Computed values

1. neltnerite (CaMn6O12Si): r²SCAN+U incompressibility 181 GPa
2. Cu3O4Sr in Pmmm: r²SCAN+U incompressibility 141 GPa
3. BaNiO8Se2 in R-3: r²SCAN+U incompressibility 55 GPa
4. ReTeTh2 in R-3m: r²SCAN+rVV10 incompressibility 89 GPa
5. CuFe3O5 in P-62m: r²SCAN+U incompressibility 95 GPa
6. Cs2NiFeO4 in C2: r²SCAN+U incompressibility 65 GPa
7. Ca3Hf2O7 in Cmc21: r2SCAN incompressibility 150 GPa
8. Co2Rh in Pnma: r2SCAN incompressibility 231 GPa
9. N3RhTi4 in I4mm: r2SCAN incompressibility 250 GPa
10. InNaO2 in R-3m: r2SCAN incompressibility 105 GPa
11. C20H2O10N20Se18 in P-1: r²SCAN+D4 incompressibility 12 GPa
12. Ca2CuN2Ni in P42/mnm: PBEsol incompressibility 109 GPa
13. Al2MgSe3Te in R3m: r²SCAN+rVV10 incompressibility 33 GPa
14. HMn2NP2Sr2 in Cmcm: r2SCAN incompressibility 59 GPa
15. Mg2O4Pb in Pmma: r2SCAN incompressibility 134 GPa
16. Cu7MgO14Rh6 in P-1: r2SCAN incompressibility 173 GPa